{"formula": "tellurium", "sg": "Pm3̄m, no. 221", "xc": "PW91", "remark": "doubtful: it includes the strain energy of another functional's geometry", "ΔE relative to C2/m [meV/atom]": -5.32}
{"formula": "In₅PAs₄", "sg": "I4̄, no. 82", "case": "ε_biax = +2% in the (001) plane", "xc": "SevenNet-0 (machine-learned potential)", "remark": "without LO-TO splitting", "top zone-centre optical mode [cm^-1]": 276}
{"formula": "Li2TaNbO6", "sg": "R3", "case": "+2.25% biaxial strain in the (10-10) plane, other dimensions held", "xc": "RPBE", "strain energy [meV/atom]": 6.186, "mean in-plane normal stress in the tension-positive convention [GPa]": 3.449}
{"formula": "AlVTe₄", "case": "two-dimensional structure", "xc": "DFT-PBEsol", "remark": "not the ground state", "mean density of states in a window of roughly ±0.2 eV centred on EF [states/eV per atom]": 0.573, "spin polarisation near the Fermi level [%]": 47.10, "maximum site-projected spin moment [μB]": 0.951}
{"formula": "TlGaSSe", "case": "two-dimensional structure", "xc": "hybrid DFT (HSE06)", "calculated Eg (direct) [eV]": 2.348}
{"formula": "CsGeI2Br", "sg": "Pmmm", "case": "-2% uniaxial strain along [100]", "xc": "DFT-PBEsol", "atomic volume [Å^3/atom]": 37.0}
{"formula": "CaMg14Nb", "sg": "P-6m2", "case": "-0.8% biaxial strain in the (0001) plane", "xc": "WC", "calculated bandgap [eV]": 0.00}
{"formula": "SnSiO₄", "sg": "C2, no. 5", "xc": "MACE-MPA-0+D3(BJ) (machine-learned potential)", "formation energy per atom [eV per atom]": -2.22}
{"formula": "RbLiCd₂Cl₆", "sg": "P4/mmm, no. 123", "case": "P = 3 GPa", "xc": "hybrid DFT (HSE06)", "calculated Eg (direct) [eV]": 4.316}
{"formula": "InGaPAs", "sg": "R3m, no. 160", "xc": "DFT (r2SCAN)", "atomic volume [Å^3/atom]": 24.3}
{"formula": "SnGePb₃", "sg": "Cm, no. 8", "xc": "DFT (r2SCAN)", "formation energy per atom [eV per atom]": 0.19}
{"formula": "MnFe₂Co", "sg": "Imm2, no. 44", "xc": "PET-OMat-S (machine-learned potential)", "formation energy per atom [eV per atom]": 0.04}
{"formula": "Zr₅TiN₆", "sg": "C2/m, no. 12", "xc": "DFT (LDA)", "mean density of states in a window of roughly ±0.4 eV centred on EF [states/eV per atom]": 0.348}
{"formula": "Cr₃NiBi₄", "sg": "P3̄m1, no. 164", "xc": "SevenNet-l3i5 (machine-learned potential)", "lowest zone-centre optic mode frequency (negative when imaginary) [cm^-1]": 46.19}
{"formula": "Sb₄S₂TeSeI₄", "sg": "Pm, no. 6", "case": "shear strain of +2.4% between the [010] and [100] directions", "xc": "PBE+D4", "hole conductivity effective mass (directional harmonic mean) [m0]": 1.830, "strain energy [meV/atom]": 0.346, "τ_shear [GPa]": 0.149}
{"formula": "Cu₃HgC", "sg": "Pm3̄m, no. 221", "case": "ε_biax = +1.2% in the (001) plane", "xc": "DFT-PBE", "remark": "doubtful", "mean density of states in a window of roughly ±0.2 eV centred on EF [states/eV per atom]": 0.318}
{"formula": "Ba₂ZnSb₂", "sg": "Ibam, no. 72", "case": "ε_biax = -1% in the (001) plane", "xc": "PET-MAD-S 1.6 (machine-learned potential)", "strain energy [meV/atom]": 1.733, "mean in-plane normal stress in the tension-positive convention [GPa]": -0.796}
{"formula": "PtCu", "sg": "Pm3̄m, no. 221", "xc": "DFT-PBEsol", "density [g/cm³]": 16.21, "mean nearest-neighbour distance [Å]": 2.582, "cell length a [Å]": 2.981, "minimum distance from Pt to any other atom [Å]": 2.582, "observed": "PtCu (rhombohedral mineral, R-3m): density 15.63 g/cm³ (calculated from X-ray cell)"}
{"formula": "GePb₃", "sg": "P4̄m2, no. 115", "xc": "DFT-PBE", "remark": "doubtful", "cell parameter along the c axis [Å]": 6.861}
{"formula": "sulvanite copper niobium selenide", "sg": "P4̄3m, no. 215", "xc": "DFT-PBE", "static dielectric constant ε0": 7.5}
{"formula": "PdPt₃O₃Te", "sg": "Pm, no. 6", "xc": "DFT-PBEsol", "bulk elastic modulus [GPa]": 134}
{"formula": "YSc₃Al₂N₆", "sg": "P3m1, no. 156", "case": "P3m1 site ordering, fraction of unlike pairs = 8%", "xc": "revTPSS", "remark": "doubtful: it includes the strain energy of another functional's geometry", "formation energy per atom [eV per atom]": -1.62}
{"formula": "Au₂BaSnO₄", "sg": "P3̄m1, no. 164", "xc": "MACE-MPA-0 (machine-learned potential)", "atomic volume [Å^3/atom]": 19.6}
{"formula": "ZrReS₄", "sg": "P6̄m2, no. 187", "xc": "DFT (r2SCAN)", "mean density of states in a window of roughly ±0.2 eV centred on EF [states/eV per atom]": 0.498, "spin polarisation near the Fermi level [%]": 34.58, "maximum site-projected spin moment [μB]": 0.104}